Within DFT (PBEsol), the Si adatom on the (111) surface of Cu (Fm-3m, #225) (A step (close-packed, square microfacet) on (557), unreconstructed, 12.4-Å-wide terraces, 1 Si/7.6 Å of step, hcp threefold hollow at the step, Si–Cu coordination 1 (terrace) + 2 (step edge)) is found to have a height relative to the unrelaxed step edge of 1.56 Å, a lateral position relative to the bulk-terminated step edge (lower-terrace side positive) of -0.85 Å and a minimum Si-Cu distance of 2.23 Å.